Computed values

compound & space group & case & theory & result \\
\hline
GeSnZr2O6 & P4/mmm & at 4 GPa & DFT (PBEsol) & theoretical minimum direct band gap 1.570 eV \\
NiBi2SnO6 & R3 & - & DFT (PBE) & CBM effective mass 1.08 m_e \\
Hf3AuZn2 & P-3m1, No. 164 & uniaxial ε_[0001] = +3%, ε⊥ = 0 & PET-MAD-S 1.6 (machine-learned potential) & elastic strain energy 7.970 meV per atom; tension-positive uniaxial stress 4.451 GPa \\
RhIrAl2 & P4/mmm, No. 123 & lattice parameters set to RhCoAl2 values & MACE-MPA-0 (machine-learned potential) & frequency of the lowest Γ-point optical mode (negative values denote imaginary frequencies) 138.5 cm^-1 \\